Computed values

Formula & Space group & Theory & Result \\
\hline
monoclinic vanadium(IV) oxybromide & C2/c & r²SCAN+U+rVV10 & ρ 3.98 g/cm³; energy relative to competing phases 105 meV/atom \\
KBe2F5 & C2 & r²SCAN+rVV10 & ρ 2.54 g/cm³; energy relative to competing phases -3 meV/atom; cohesive energy per atom 5.10 eV per atom \\
monoclinic LiBeAlN$_2$ & P2$_1$/c & HSE06 & calculated bandgap energy 4.78 eV \\
orthorhombic SrCuScS$_3$ & Cmcm & HSEsol & heat of formation -1.86 eV per atom \\